Calculated properties

| Compound | Space group | Theory | Result |
|---|---|---|---|
| palladium telluride (Pd₈Te) | I4/mmm | r²SCAN | Re ε_r at 633 nm wavelength -15; Im(ε) at 633 nm 19 |
| C12H8Cu2N4S3 | P2/c | r2SCAN+rVV10 | pressure coefficient of the band gap dE_g/dP 23.2 meV/GPa; calculated ∂E_g/∂(ln V) -0.35 eV; calculated derivative of the smallest direct gap with respect to ln V -0.35 eV; bulk modulus B 15.0 GPa |
| C₂₀H₂₀Cl₄I₂N₄ | P1̄ | r2SCAN+rVV10 | bulk modulus divided by modulus of rigidity 3.03; longitudinal acoustic velocity 2.98 km s⁻¹; transverse acoustic velocity 1.43 km s⁻¹; v_m 1.60 km s⁻¹; Debye characteristic temperature 212 K; κ_L,min 0.64 W/(m·K) |
| Ag1 Cu2 S4 Sb1 | I4̄2m | r²SCAN | 5p orbital population per Sb atom (occupied states) 2.5; 3p orbital population per S atom (occupied states) 4.8; occupied S 3p band centre relative to E_F -4.15 eV |
| Cl2 Cr1 Cs2 F4 | I4/mmm | r2SCAN+U+rVV10 | chromium site moment 1.61 μB |
| rubidium tin fluoride (Rb₂SnF₈) | C2/m | r²SCAN | heat of formation -2.44 eV atom⁻¹ |
| CoCrS3 | P21/m | r²SCAN | rigidity modulus 48.4 GPa; Young's modulus of elasticity 120 GPa; Poisson coefficient 0.24; mass density 4.22 g/cm³; bulk modulus B 72.7 GPa; Ranganathan–Ostoja-Starzewski anisotropy index 0.85 |
| Br1 Cl2 O1 Ta1 | C2/m | r2SCAN+rVV10 | 5d orbital population per Ta atom (occupied states) 2.6; occupied Ta 5d band centre relative to the VBM -3.15 eV; 2p orbital population per O atom (occupied states) 4.8; occupied O 2p band centre relative to the VBM -2.75 eV; 4p orbital population per Br atom (occupied states) 5.2; occupied Br 4p band centre relative to the VBM -1.12 eV |